ωB97X-D3(BJ) predicts that the transition state of the gas-phase abstraction Ru(acac)3 + H → Ru(CH3C(O)CHC(CH2)O)(acac)2 + H2 (triplet path; acac: acetylacetonate) has a C···H separation in the bond undergoing cleavage of 1.31 angstrom, a Mayer bond index of the breaking C···H bond of 0.52, a H···H distance (forming bond) of 0.97 angstrom and a Mayer bond order of the nascent H–H bond of 0.47.

DFT (PBEsol) predicts that trinickel aluminide in Pm3̄m (L12 structure, in shear on (111) along [11-2], other stresses relaxed) (remark: past the first instability in PBEsol) has a volume strain ε_V under 14% applied shear strain of 0.1 %, a volume strain ε_V under 17.5% applied shear strain of 0.2 %, a volume strain ε_V under 21% applied shear strain of 0.3 % and a volume strain ε_V under 24.5% applied shear strain of 0.4 %.

r2SCAN on HSE06 geometries gives V_O–Na_Mg in rock-salt magnesium oxide (charge 0, spin 1/2, about C4v symmetry, nucleus: O with 6 Mg at 2.09 to 2.13 Å, 2.09 Å from the atom with the most spin, mean of 4 alike) (remark: the sign means little, as η is near 1) a quadrupolar coupling constant χ of oxygen-17 of -0.51 MHz.

B3LYP-D4/C-PCM gives the transition state in the aqueous oxidation of the Ge-H bond of Ge(GeH3)2(OH)-H (a cluster model of germanium) by HO2⁻ (3 further explicit waters, etchant at 1 mol/L, one-step oxidation; at this point: Ge-O forms, H-O forms, Ge-H breaks, O-O breaks and H transfer) an internuclear distance of the scissile Ge–H bond to the leaving group of 1.639 angstrom, an imaginary frequency (absolute value) of 805 cm^-1, a length of the partially formed Ge-O bond of 2.052 angstrom and a ∠(forming bond, bond to LG) of 50 deg.